Simulation summary

Crystal & System & Method & Remark & Result \\
\hline
near-interface Ga dangling bond backed by three As, Al2O3 on In0.5Ga0.5As(110) & 0.8 Å into the In0.5Ga0.5As from interface 2, the lower (110) face of In0.5Ga0.5As against Al2O3, total charge +1, reaction: Ga-H → bare Ga + H in a nearby bond & DFT-r2SCAN & one path at one site in one model; the bonds that change differ from those named; only H's modes are counted, with one too many at the saddle; not checked against measurements & zero-point correction to the forward barrier (with hydrogen) 0.015 eV; zero-point correction to the forward barrier (with deuterium) 0.010 eV; zero-point correction to the reverse barrier (with hydrogen) 0.003 eV; zero-point correction to the reverse barrier (with deuterium) 0.002 eV; zero-point correction to the reaction energy (with hydrogen) 0.012 eV; zero-point correction to the reaction energy (with deuterium) 0.008 eV \\
an O vacancy near the interface of SiO2 on Si0.5Ge0.5(001) strained to Si & 0.9 Å into the Si0.5Ge0.5 from interface 1, total charge 0, reaction: Si-Si + HF → Si-F + H-Si & DFT-r2SCAN & one path at one site in one model; the reactants have a lower arrangement; only H's modes are counted, with one too many at the saddle; not checked against measurements & zero-point correction to the forward barrier (with hydrogen) -0.078 eV; zero-point correction to the forward barrier (with deuterium) -0.055 eV; zero-point correction to the reverse barrier (with hydrogen) -0.003 eV; zero-point correction to the reverse barrier (with deuterium) -0.002 eV; zero-point correction to the reaction energy (with hydrogen) -0.075 eV; zero-point correction to the reaction energy (with deuterium) -0.053 eV \\
reaction Ru(Me-amd)2(CO)2* → Ru(CH3NC(CH3)NCH2)(Me-amd)(CO)2* + H* on Ru(0001) precovered with 5.0 H per nm² & 1.59 nm² cell, Me-amd: N,N'-dimethylacetamidinate & rev-vdW-DF2 & the search may have missed a lower arrangement of the layer & zero-point correction to the forward barrier -0.14 eV \\
a C dangling bond (backed by three C, a C on a Si site of the top layer) near the interface of SiO2 on the polar faces of 4H-SiC (model 4) & 0.9 Å into the 4H-SiC from interface 1, the Si face, (0001), of 4H-SiC against SiO2, total charge 0, reaction: C-H + NH3 → C-NH2 + H2 & DFT-r2SCAN & one path at one site in one model; the bonds that change differ from those named; only H's modes are counted; not checked against measurements & zero-point correction to the forward barrier (with hydrogen) -0.311 eV; zero-point correction to the forward barrier (with deuterium) -0.220 eV; zero-point correction to the reverse barrier (with hydrogen) -0.019 eV; zero-point correction to the reverse barrier (with deuterium) -0.013 eV; zero-point correction to the reaction energy (with hydrogen) -0.292 eV; zero-point correction to the reaction energy (with deuterium) -0.206 eV \\
N vacancy close to the Si3N4/Al0.25Ga0.75N interface for the two polar orientations of Al0.25Ga0.75N & 1.8 Å into the amorphous Si3N4 from interface 2, the N face, (000-1), of Al0.25Ga0.75N against Si3N4, total charge +2, reaction: H in the N vacancy → the vacancy + H on a nearby anion & DFT-r2SCAN & one path at one site in one model; only H's modes are counted; not checked against measurements & zero-point correction to the forward barrier (with hydrogen) -0.073 eV; zero-point correction to the forward barrier (with deuterium) -0.052 eV; zero-point correction to the reverse barrier (with hydrogen) -0.153 eV; zero-point correction to the reverse barrier (with deuterium) -0.108 eV; zero-point correction to the reaction energy (with hydrogen) 0.080 eV; zero-point correction to the reaction energy (with deuterium) 0.056 eV \\
O-vacancy defect near the interface between HfO2 and Si(001) & 6.5 Å into the amorphous HfO2 from interface 1, the upper (001) face of Si against HfO2, total charge +2, reaction: H in the O vacancy + H on a nearby anion → the vacancy + H2 & DFT-r2SCAN & one path at one site in one model; the end was held apart, and is no minimum; the H2 is bound to the site; a doubtful saddle; no saddle lies above both ends; only H's modes are counted; not checked against measurements & zero-point correction to the forward barrier (with hydrogen) -0.120 eV; zero-point correction to the forward barrier (with deuterium) -0.085 eV; zero-point correction to the reverse barrier (with hydrogen) 0.000 eV; zero-point correction to the reverse barrier (with deuterium) 0.000 eV; zero-point correction to the reaction energy (with hydrogen) -0.120 eV; zero-point correction to the reaction energy (with deuterium) -0.085 eV \\
oxygen vacancy near the a-SiO2/β-Ga2O3(-201) interface & 5.1 Å into the amorphous SiO2 from interface 1, total charge 0, reaction: Si-Si + a free H atom → Si• + H-Si, or a bridge of H & DFT-r2SCAN & one path at one site in one model; the start is hardly a minimum; only H's modes are counted; not checked against measurements & zero-point correction to the forward barrier (with hydrogen) -0.013 eV; zero-point correction to the forward barrier (with deuterium) -0.009 eV; zero-point correction to the reverse barrier (with hydrogen) -0.199 eV; zero-point correction to the reverse barrier (with deuterium) -0.141 eV; zero-point correction to the reaction energy (with hydrogen) 0.186 eV; zero-point correction to the reaction energy (with deuterium) 0.131 eV \\
dangling bond on a silicon atom with two Si and one O nearest neighbors, in the vicinity of the HfSiO4/Si(001) interface & 0.7 Å into the Si from interface 1, the upper (001) face of Si against HfSiO4, total charge 0, reaction: Si-H → bare Si + H in a nearby bond & DFT-r2SCAN & one path at one site in one model; only H's modes are counted; the same calculation in HSE06 missed its lab check & zero-point correction to the forward barrier (with hydrogen) -0.063 eV; zero-point correction to the forward barrier (with deuterium) -0.045 eV; zero-point correction to the reverse barrier (with hydrogen) -0.055 eV; zero-point correction to the reverse barrier (with deuterium) -0.039 eV; zero-point correction to the reaction energy (with hydrogen) -0.008 eV; zero-point correction to the reaction energy (with deuterium) -0.006 eV \\